[r2SCAN ΔSCF] low-density a-InGaZnO4 (ρ = 5.53 g/cm³), metal with a share of the trapped electrons at interstitial H (charge -1; with two electrons trapped on metals) (remark: not checked against measurements; a learned potential made the glass; without the cell's charged background, about 0.2 eV higher per unit of positive charge; some sites may ionize in a larger cell; most sites include a lasting rearrangement of the glass; most sites are probably less stable than at charge +1): core-level Ga 2p binding-energy shift (relative to its element's mean in the defect-free film, mean over 7 sites where that is Ga) = -0.28 eV, core-level Ga 2p binding-energy shift (relative to its element's mean in the defect-free film, lowest of 7 sites where that is Ga) = -0.74 eV, core-level Ga 2p binding-energy shift (relative to its element's mean in the defect-free film, highest of 7 sites where that is Ga) = 0.31 eV
[r2SCAN+rVV10] P4mm BaTiO3(001) ferroelectric capacitor with SrO-terminated SrRuO3(001) top and bottom electrodes in short circuit, 9 cation planes thick, ending in TiO2, cubic perovskite SrRuO3 strained to fit the film, abrupt single-domain model, polarity named as it started (remark: the same calculation in HSE06 missed its lab check; the film is so thin that its interfaces distort its middle; the film lost most of its polarization as it relaxed): electron barrier (interface that the polarization points away from) = 0.77 eV, electron barrier (interface that the polarization points toward) = 0.69 eV, hole barrier (interface that the polarization points away from) = 1.40 eV, hole barrier (interface that the polarization points toward) = 1.48 eV